Computed values

According to DFT-HSE06, a neutral arsenic vacancy (V(As)) (site 2 of 5) in monoclinic Ga8P3As5 (#8) (32 atoms per supercell, pure elements as reference) (remark: doubtful: it includes the strain energy of another functional's geometry) has an E_form of 3.44 eV. At the vdW-DF-cx level, tetragonal Pd2SeS (#77) (remark: doubtful: it includes the strain energy of another functional's geometry) shows an enthalpy of formation of -0.33 eV atom⁻¹. According to optB88-vdW, tetragonal LaZr2Ir2 (#139) (remark: doubtful: it includes the strain energy of another functional's geometry) has an enthalpy of formation of -0.82 eV atom⁻¹. According to DFT-r2SCAN, a (11-20)-oriented surface of rhombohedral Sc4RhInGa2 (#166) (9.5 Å thick film) has a γ_surf of 1.12 J/m². According to PET-OMat-S (machine-learned potential), tetragonal ScMn2Al5 (#139) has a G_Hill of 75.25 GPa, an E_Hill of 181.4 GPa, a c11 of 188.4 GPa, a c12 of 60.77 GPa, a c13 of 65.58 GPa and a c33 of 164.7 GPa. At the DFT-PBEsol level, a (010) thin film of VHf3NbC5 (thickness ≈ 9 Å, indices referred to the ordered cell) shows a lattice parameter along the a axis of 3.177 Å, a lattice constant b of 15.83 Å, an average distance from each atom to its closest neighbor of 2.167 Å and a distance between the outermost atomic planes of 6.871 Å. At the r2SCAN+rVV10 level, the (11-20) surface of TlNiGaF6 (P312) (5.2 Å film) shows a CBM depth below vacuum of 3.57 eV. According to DFT-r2SCAN, cubic Ca3GaN (#221) has a lattice parameter along the a axis of 4.852 Å. According to DFT-PBEsol, monoclinic Ga2Si2O7 (#12) has a bulk elastic modulus of 184 GPa. According to DFT-PBEsol, beta-cobalt aluminide has an electronic DOS in a window of about ±0.4 eV centered on the Fermi energy of 0.496 states/eV per atom. According to HSEsol, a (10-10)-oriented surface of hexagonal Y3PdAl3Si2 (#189) (11.8 Å thick film) has an electron work function of 2.92 eV. At the BEEF-vdW level, a (110)-oriented surface of monoclinic Ca8Ga2Si (#12) (9.9 Å thick film) (remark: doubtful: it includes the strain energy of another functional's geometry) shows a γ_surf of 0.69 J/m².